compound & functional & remark & result & experiment \\
\hline
interface of indium phosphide with Hg0.1875Zn0.4375Mg0.375S0.0625Se0.5Te0.4375 grown on InP(110) & HSE06 + spin-orbit coupling & - & valence band discontinuity ΔEv (positive if higher in InP) -0.034 eV; calculated band gap of InP 1.384 eV; calculated band gap of Hg0.1875Zn0.4375Mg0.375S0.0625Se0.5Te0.4375 1.700 eV & - \\
chromium(110)/gallium oxide (010) (β-gallia type) interface & r2SCAN+rVV10 & the interface didn't stay intact & interfacial separation 1.22 Å & - \\
orthorhombic palladium monogermanide (101) on tetragonal HgCdTe2(100) [zincblende (110)] & r2SCAN+rVV10 with HSE06 band edges & this method failed a lab check: a barrier's change between two metals on one substrate & electron barrier height -0.26 eV; hole barrier height 0.70 eV & - \\
tetragonal AlInAs2(100) [zincblende (110)] on cubic germanium(110) & r2SCAN+rVV10 & not checked against measurements & valence band discontinuity ΔEv (positive if higher in AlInAs2) -0.76 eV; conduction band discontinuity ΔEc (positive if higher in AlInAs2) 0.01 eV & - \\
interface of In0.9375Ga0.0625As0.8125Sb0.1875 with aluminum antimonide grown on GaAs0.0625Sb0.9375(001) & HSE06 + spin-orbit coupling & - & conduction band discontinuity ΔEc (positive if higher in AlSb) 1.288 eV; valence band discontinuity ΔEv (positive if higher in In0.9375Ga0.0625As0.8125Sb0.1875) -0.028 eV; calculated band gap of In0.9375Ga0.0625As0.8125Sb0.1875 0.150 eV; calculated band gap of AlSb 1.410 eV & - \\
NbSn2 on Ge(110) & r2SCAN with HSE06 band edges & this method failed its lab check & electron barrier height 0.59 eV; hole barrier height 0.06 eV & - \\
trigonal platinum diselenide (0001) on tetragonal InGaSb2(100) [zincblende (110)] & r2SCAN+rVV10 with HSE06 band edges & this method failed a lab check: a barrier's change between two metals on one substrate & electron barrier height 0.22 eV; hole barrier height -0.11 eV & - \\
rhombohedral aluminum fluoride (01-12) on top of monoclinic scandium tantalate (010) & r2SCAN+rVV10 & - & work of separation 1.11 J/m²; smallest cross-interface atomic separation 1.91 Å; interfacial dipole 2.54 eV & - \\
tetragonal cadmium germanium arsenide (101) on top of cubic SnF3(100) & r2SCAN+rVV10 & - & work of separation 0.34 J/m²; smallest cross-interface atomic separation 2.44 Å; interfacial dipole -0.59 eV & - \\
rhombohedral barium titanate (11-20) on orthorhombic silver copper sulfide (010) & r2SCAN+rVV10 with HSE06 band edges & - & valence band discontinuity ΔEv (positive if higher in BaTiO3) -2.32 eV; conduction band discontinuity ΔEc (positive if higher in BaTiO3) 0.22 eV & - \\
LuW on amorphous Al2O3 & r2SCAN & a learned potential made the glass; this method failed a lab check: effective work function on HfO₂ & gate electrode EWF 3.432 eV & - \\
molybdenum ditelluride/CdPSe3 vdW heterojunction & r2SCAN+rVV10 with HSE06 band edges & this method failed a lab check: barrier for holes & valence band discontinuity ΔEv (positive if higher in CdPSe3) -1.150 eV & - \\
scandium trialuminide (111)/matlockite-type lanthanum oxybromide (001) interface & r2SCAN+rVV10 with HSE06 band edges & - & electron barrier height 1.42 eV & - \\
antimony(0001)/rutile-type zinc fluoride (110) interface & r2SCAN+rVV10 with HSE06 band edges & - & electron barrier height 0.93 eV & - \\
orthorhombic CaTi2O4(001) on top of enargite-type copper selenophosphate (110) & r2SCAN+rVV10 & this method failed a lab check: work of separation & work of separation 1.24 J/m² & - \\
P63mc MoN(10-10) on P213 ZrOS(100) & r2SCAN+rVV10 & this method failed a lab check: work of separation & work of separation 3.03 J/m² & - \\
tin selenide monolayer on a 1T-TaSe2 electrode & r2SCAN+rVV10 with HSE06 band edges & this method failed a lab check: a barrier's change between two contacts, against spectra & electron barrier height 1.45 eV; hole barrier height 0.095 eV & - \\
film of ZrW2 on zinc oxide (10-10) & r2SCAN & - & areal energy density of the interface -1.94 J/m² & - \\
L21 Co2FeAl(110) on cubic silicon(110) & r2SCAN+rVV10 with HSE06 band edges & this method failed a lab check: a barrier's change between two metals on one substrate & electron barrier height 0.49 eV; hole barrier height 0.62 eV & - \\
tetragonal zinc tin phosphide (110) on cubic cadmium telluride (110) & r2SCAN+rVV10 with HSE06 band edges & - & valence band discontinuity ΔEv (positive if higher in ZnSnP2) 0.41 eV; conduction band discontinuity ΔEc (positive if higher in ZnSnP2) 0.83 eV & - \\
fcc aluminum(100) on monoclinic zirconia(111) & r2SCAN+rVV10 with HSE06 band edges & this method failed a lab check: a barrier's change between two metals on one substrate & electron barrier height 0.76 eV; hole barrier height 4.44 eV & Al on ZrO2: Schottky barrier for electrons 1.6 eV (film, internal photoemission) \\
hexagonal nickel antimonide (10-11) on top of tetragonal lead titanate (100) & r2SCAN+rVV10 & - & smallest cross-interface atomic separation 1.86 Å; interfacial dipole 0.15 eV & - \\
film of titanium monosilicide on H-terminated diamond(111) & r2SCAN & - & areal energy density of the interface 0.95 J/m² & - \\
Pmmn CuTe(001) on P41212 Ti5Si4(100) & r2SCAN+rVV10 & - & work of separation 2.08 J/m²; smallest cross-interface atomic separation 2.35 Å; interfacial contact potential 1.06 eV & - \\